Calculated properties

1. clean (110) facet of W, reaction HfCp2Me2 → Hf(C5H5)2Me* + Me* (HfCp2Me2 = bis(cyclopentadienyl)dimethylhafnium) at a full inhibitor layer of 3-hexyne (bound by hexyne → C6H9* + ½ H2; 3.4 per nm²), less one molecule per cell,, 1.48 nm² cell, gas at 10 Pa: transition-state theory on rev-vdW-DF2//r²SCAN+rVV10 (remark: not checked against measurements; from a constrained structure, not a true saddle; other bonds change too; with estimated vibrations) log10 of the reverse rate constant in s⁻¹ at 250 °C 0.2
2. a-Si3N4 surface bearing 4.3 NH2 groups and 4.3 NH groups per nm², reaction [C5HF6O2]* + RuO4 → [C5HF6O2]O2RuO2* at a full inhibitor layer of hexafluoroacetylacetone (enol) (bound by Hhfac + NH2* → C5HO2F6* + NH3; 1.7 per nm²), 1.16 nm² cell, gas at 10 Pa: transition-state theory on optB88-vdW//r²SCAN+rVV10 (remark: not checked against measurements; its edge-sharing tetrahedra may be unusually reactive; its electronic state is in doubt; one patch of a glass that a learned potential made; the slab has a lower form; with estimated vibrations) log10 of the reverse rate constant in s⁻¹ at 250 °C 4.2
3. amorphous HfO2 with 6.7 OH/nm², reaction [C4H10O3P]H* + Hf(MeCp)2Me(OMe) → [C4H10O3P]Hf(MeCp)2(OMe)* + CH4 (Hf(MeCp)2Me(OMe) = methoxo(methyl)bis(methylcyclopentadienyl)hafnium) at a full inhibitor layer of butylphosphonic acid (bound by BuPO3H2 + OH* → PC4H10O3* + H2O; 3.3 per nm²), 1.19 nm² cell, gas at 10 Pa: transition-state theory on ωB97M-V//r²SCAN+rVV10 (remark: not checked against measurements; one patch of a glass that a learned potential made; other bonds change too; with estimated vibrations) log10 of the reverse rate constant in s⁻¹ at 250 °C 1.1
4. bare TiN(100), reaction [C4H9O3P]H* + MoCl5 → [C4H9O3P]MoCl4* + HCl at a full inhibitor layer of butylphosphonic acid (bound by BuPO3H2 → PC4H10O3* + ½ H2; 5.6 per nm²), less one molecule per cell,, 1.78 nm² cell, gas at 10 Pa: transition-state theory on r²SCAN+rVV10 (remark: not checked against measurements; an unconfirmed saddle; each molecule is taken to wait as the bound ion; other bonds change too; with estimated vibrations) log10 of the reverse rate constant in s⁻¹ at 400 °C 11.5